Computed values

With B1WC, we obtain for Pb3Sn3S4Se2 [P3m1] a computed widest gap near the Fermi level of 0.656 eV and a computed gap between filled and empty levels of 0.656 eV.

With TASK, we obtain for a neutral native hydrogen interstitial in CsHSe [P-1] (36-site supercell) a computed widest gap near the Fermi level of 3.342 eV and a computed gap between filled and empty levels of 1.266 eV.